Computed values

* Nb adatom on Ru(10-10): GGA-PBEsol (remark: the same calculation in r2SCAN+rVV10 missed its lab check on barriers; the search for paths was incomplete) hopping diffusion barrier E_hop along the lowest-barrier direction 0.247 eV, hopping diffusion barrier along the second easiest direction 1.239 eV
* Be and Sn co-doped wurtzite AlN (16.7% and 16.7% of cation sites, respectively), zero pressure, single Al32Be8Sn8N48 SQS realization, uniform (no nucleation or domain walls) switching through the layered hexagonal structure: GGA-PBEsol (remark: not checked against measurements) energy barrier for polarization reversal 265.3 meV per formula unit, relative energy of the reversed state (initial state = 0, dopants not redistributed) -2.7 meV per formula unit, switched charge density along c divided by two (P_s) 133.2 μC/cm²
* gaseous VCl4, name: vanadium tetrachloride: binary-encounter-Bethe (BEB) theory on Hartree-Fock orbitals with an ωB97M-V threshold (remark: not checked against measurements; its ionization threshold is unsure) total cross section for ionization by electron impact at 10 eV 0.0160 Å², total cross section for ionization by electron impact at 12 eV 0.138 Å², total cross section for ionization by electron impact at 15 eV 1.04 Å², total cross section for ionization by electron impact at 20 eV 4.64 Å², total cross section for ionization by electron impact at 30 eV 9.42 Å²
* a-Al2O3/a-In3GaZn2O8 stack, O atom (bonded to 1 Zn at 1.90 Å and 2 In at 1.99 to 2.08 Å; 2.9 Å from the defect's centre; 1.5 Å into the amorphous In3GaZn2O8 from the interface) at an O vacancy with added 2 H (charge +4; 2.3 Å into the amorphous In3GaZn2O8 from the interface) in a stack: HSE06 (remark: one small model of the interface; includes a wider rearrangement of the stack; an unsure alignment; the passivant doesn't stay bonded at the defect; the defect has rebonded away from its first site) IAO atomic charge of oxygen in the electronic ground state -0.99 e
* AlN(10-10) with one OH on each surface Al atom and one H on each surface N atom, C atom (in C6H18HfN3; bonded to 3 H and N; one of 6 alike) of the adsorbed product of the step O-H* + Hf(NMe2)4 → O-Hf(NMe2)3* + HNMe2, at a coverage of 1.08/nm²: PBEsol ΔSCF on r2SCAN+rVV10 geometries (remark: not checked against measurements; the surface is metastable, as it has a lower form; the product may have lower forms) C 1s binding-energy shift relative to gas-phase Hf(NMe2)4 (C bonded to 3 H and N), averaged over 8 atoms of this kind -1.14 eV
* α-Al2O3 (space group #167), Na_Al, charge -1, spin 1/2, about C1 symmetry, nucleus: Al with 6 O at 1.81 to 2.04 Å, 1.88 Å from the atom with the most spin: r2SCAN on HSE06 geometries ²⁷Al C_Q -4.99 MHz, site spin magnetisation (Voronoi-cell integration) -0.006 electrons
* initially clean Ge(100)-p(2×2) (asymmetric dimers) with 3.1 HBr/nm² added, recoil ejection of Br from the surface, individual trajectory of bromine recoiling perpendicularly outward from the very top of the slab, initial kinetic energy 3.901 eV, 1 Br–Ge bond to the surface, 0 K, 1.28 nm² cell: r2SCAN molecular dynamics maximum force opposing ejection of the Br atom 2.01 eV/Å, bromine height increase Δh at peak force 0.60 angstrom, polar angle of the outgoing velocity as the Br comes free 22 deg, in-plane kinetic energy of Br on leaving the surface 0.07 eV, slab KE as Br clears the surface 0.17 eV, largest slab-atom displacement at the moment the ejected Br comes clear 0.48 angstrom
* gas-phase abstraction pathway from Ta(CH3)3Cl2 + Cl to Ta(CH2)(CH3)2Cl2 + HCl: ωB97X-D3(BJ) ΔS_r(T = 298 K, P = 1 bar) 38.4 J/(mol K), vibrational zero-point term in Δ_rH -16.7 kJ mol⁻¹
* α-cristobalite SiO2(101) surface with 4.9 single silanol groups per nm², C atom (in C3H10NOSi; bonded to 3 H and N; one of 2 alike) of the adsorbed product of the step O-SiMe2(NMe2)* + H2O → O-SiMe(NMe2)(OH)* + CH4 (earlier: SiMe2(NMe2)2 binds at O-H and loses NMe2 as HNMe2), at a coverage of 0.61/nm²: HSE06 ΔSCF on r2SCAN+rVV10 geometries (remark: not checked against measurements; the product may have lower forms) C 1s core-electron binding energy shift (ΔCEBE) from C with 3 H and one N as bonded neighbors in an isolated Me2Si(NMe2)2 molecule 0.03 eV
* (110) facet of MgF2, reaction Mg* + 2 F* + H2O(g) → Mg vacancy + MgF(OH)(g) + HF(g) at a top Mg atom (originally bonded to 5 F), in-plane supercell area: 1.58 nm2: r2SCAN+rVV10 (remark: this method missed its lab check on which materials etch) ΔE_overall per atom removed 6.87 eV
* ZnSnO3 with an amorphous structure, one H2O molecule: transition-state theory on r2SCAN on r2SCAN+rVV10 geometries (remark: not checked against measurements; a learned potential made the glass; may hold only below about 10^5 Pa; for the intact gas, which may also react with the glass; may be too low, as a cell with no path isn't counted; uncertain by an order of magnitude or more; a real film may be far more permeable) log10 permeability, mol m⁻¹ s⁻¹ Pa⁻¹, dilute gas, 25 °C, one-cell median -64.5
* Ba-substituted rocksalt MgO (4 Ba_Mg per 16-f.u. cell), constant-strain, single-domain values at 0 K for one stress-free quasirandom P1 structure, pseudocubic axes ordered a ≤ b ≤ c: LDA (remark: not checked against measurements; the rock-salt cell is probably only metastable; the rock-salt cell is partly reconstructed; r2SCAN+rVV10 misses the rise in permittivity seen in real (Be,Mg)O films) c-axis relative permittivity between −1 and +1 MV/cm 14.7, polarization change ΔP from 0 to 1 MV/cm along the stiffer of the ±c directions 1.18 μC/cm², stored energy density U for a 1 MV/cm field in the less polarizable sense of the c axis 0.58 J/cm³, polarization change ΔP from 0 to 1 MV/cm along the softer of the ±c directions 1.25 μC/cm², stored energy density at 1 MV/cm along c (softer field polarity) 0.63 J/cm³
* P-site-doped AlP (F-43m) with 7.6×10²⁰ S atoms per cm³ (3.12% of that sublattice), periodically doped with neutral impurities, r2SCAN cell parameters from before doping: r²SCAN (remark: the same calculation in HSE06 missed its lab check) Δm*_opt/m*_opt due to SOC (rigid-band undoped host, same electron count) 0.0 %
* amorphous 1:4:1 indium-gallium-zinc oxide, O atom (bonded to 1 In, 2 Ga and 1 Zn at 1.92 to 2.28 Å), undefected host, quenched structure no. 7: LAK on r2SCAN geometries (remark: such values missed their lab check; a learned potential made the glass; the sign means little, as η is near 1) ¹⁷O quadrupole coupling C_Q (eQV_zz/h) 2.13 MHz
* low-density a-InGaZnO4 (ρ = 4.75 g/cm³), O atom (neighbours Ga at 1.84 Å (which has 5 O), Ga at 1.87 Å (5 O), In at 2.09 Å (4 O)), melt-quench model no. 7, without defects, 1 eV smearing, energy calibration from the experimental ZnO peak position: r2SCAN with a full core hole (remark: such values missed their lab check; a learned potential made the glass) X-ray absorption onset E_onset at the O K edge (0.25 Mb criterion) 532.17 eV, spectral centroid E_c of the oxygen K-edge absorption in the range 528 to 548 eV 539.13 eV, X-ray absorption peak energy E_p (O K edge, 1st of 3 peaks) 534.9 eV, O K-edge absorption peak energy (2nd of 3 peaks) 540.1 eV, energy of the 3rd of 3 peaks in the O K-edge XAS spectrum 545.2 eV
* the reaction Rh(cod)(Cp)* → Rh(Cp)* + cod* on Rh(111) precovered with 1.3 (Cp) per nm², 1.57 nm² cell, cod: 1,5-cyclooctadiene: harmonic transition-state theory on optB88-vdW//rev-vdW-DF2 (remark: the same calculation in rev-vdW-DF2 missed its lab check on clean surfaces' barriers; DFT didn't follow the whole path; may be too fast, as any rise to the separated fragments isn't counted) base-10 logarithm of the forward reaction rate constant in s⁻¹ at 200 °C -1.2, base-10 logarithm of the forward reaction rate constant in s⁻¹ at 300 °C 1.4, base-10 logarithm of the forward reaction rate constant in s⁻¹ at 400 °C 3.3, log10(s_r) at 300 °C, with s_r the reactive sticking coefficient without blocking by the layer -5.8
* baddeleyite (ZrO2), Ag_Zr, charge 0, spin 1/2, about C1 symmetry, nucleus: Zr with 7 O at 2.08 to 2.18 Å, 2.08 Å from the atom with the most spin: PBEsol on HSE06 geometries (remark: a lower, rearranged state exists; the isotropic part lacks core polarization) anisotropic component (A∥ − A_iso)/2 of the ⁹¹Zr hyperfine tensor -0.40 MHz
* an extra Ge atom in amorphous TiO2, charge +4, mean over cells: r²SCAN (remark: a learned potential made the glass) Bader charge on the germanium (Ge) atom at the migration transition state 2.46 e, net spin moment at the transition state of migration 0.0 Bohr magnetons, nearest-neighbour distance of Ge at the migration saddle point 1.71 angstrom, strain energy of the amorphous host at the migration saddle point 8.94 eV
* SiH2Cl2* dissociation into SiHCl2* and H* on Si-terminated NbSi2(10-12) with 5.2 preadsorbed I atoms per nm², periodic surface cell of 1.53 square nanometres: RPBE//rev-vdW-DF2 (remark: the surface itself rearranges; the layer rearranges into a higher form than its reference, and a lower one may exist; the barrier may be far too high, as the top wasn't joined to the reactant; no saddle, as the path falls straight to the products; the reactant is unbound in this method, so this means little) proposed-path barrier height above the adsorbed initial state 0.72 eV
* amorphous Ga-Zn mixed oxide with a molar Ga-to-Zn ratio of 2:1, O atom (of a hydroxyl; neighbours Ga at 1.87 Å (which has 4 O), Ga at 2.03 Å (5 O); H at 0.971 Å; 0.97 Å from the defect) at interstitial H (charge -1; as a hydroxyl; nearest metals Ga at 2.4 Å, Ga at 2.6 Å, Ga at 2.8 Å, Ga at 2.9 Å and Ga at 3.1 Å): LAK on r2SCAN geometries (remark: such values missed their lab check; a learned potential made the glass; metals trap two of the electrons) ¹⁷O quadrupole coupling C_Q (eQV_zz/h) -6.71 MHz, EFG tensor asymmetry 0.75
* amorphous Ga-Zn mixed oxide with a molar Ga-to-Zn ratio of 1:1, O atom (bonded to 2 Ga and 1 Zn at 1.84 to 2.04 Å), undefected host, quenched structure no. 3: LAK on r2SCAN geometries (remark: such values missed their lab check; a learned potential made the glass) ¹⁷O quadrupole coupling C_Q (eQV_zz/h) 5.16 MHz
* pseudomorphic Al0.25Ga0.75N on GaN(0001), Ga atom (bonded to 1 H at 1.83 Å and 4 N at 1.97 to 2.03 Å; bonded to the added H; 1.6 Å into the GaN from the interface at the N face (000-1) of GaN) at interstitial H (charge -1; 2.3 Å into the GaN from the interface at the N face (000-1) of GaN) in a stack: r2SCAN ΔSCF on HSE06 geometries (remark: atoms' shifts narrowly missed their lab check; one small model of the interface; the alloy is an ordered stand-in) change in the same atom's Ga 2p binding energy on introducing the defect -0.71 eV
* 4H-SiC, nearest-neighbor P_C–Mg_Si pair, 4H polytype, charge -1, C3v symmetry, local vibrational mode: the highest of 5, mostly of atoms other than the defect's Mg, 2-fold degenerate: HSE06 at r2SCAN's lattice (remark: may lie within the host's longitudinal optical band) harmonic wavenumber 981 cm-1
* chlorine-terminated Si0.5Ge0.5 (100) in the 2×1 reconstruction with singly capped dimer atoms, one impact of a neutral 15 eV Ar atom, normal incidence at 0 K, aimed 0.1 Å off the highest Si, the path missing an Cl 1.9 Å above the top by 0.64 Å and a top-level Si by 0.10 Å, z measured downward from the host's highest atom, negative above it: r2SCAN molecular dynamics (remark: one trajectory, not a mean) change in potential energy ΔU at t = 60 fs 3.73 eV, change in potential energy ΔU at t = 98.3 fs 8.88 eV, change in potential energy ΔU at t = 182.3 fs 10.41 eV, change in potential energy ΔU at t = 266.3 fs 8.28 eV, change in potential energy ΔU at t = 350.3 fs 6.82 eV, change in potential energy ΔU at t = 434.3 fs 7.55 eV